Q³ α-cristobalite SiO₂(101) surface (4.9 SiOH nm⁻²), band of the Si-O stretch of OH bonded to Si (the higher in wavenumber of 2 such; one mode per cell) at the reacting site after the step O-Ru(EtCp)* + N2H4 → O-Ru(NHNH2)* + EtCpH (earlier: Ru(EtCp)(dmpd) binds at O-H and loses dmpd as Hdmpd; dmpd = 2,4-dimethylpentadienyl), in-plane cell area of 1.6 nm²; r²SCAN+rVV10 (remark: not checked against measurements; the product may have lower forms); infrared intensity (per cell, field normal to the surface): 41 km/mol
(2×1)-reconstructed Si(100) surface with each dimer atom capped by a single H, band of the Si-B stretch of BH bonded to B and Si (mixed with the motion of the slab's own bonds; one mode per cell) at the reacting site after the step Si-H* + B2H6 → Si-B2H5* + H2, in-plane cell area of 1.2 nm²; r²SCAN+rVV10 (remark: not checked against measurements; the product may have lower forms); infrared intensity (per cell, field normal to the surface): 1.7 km/mol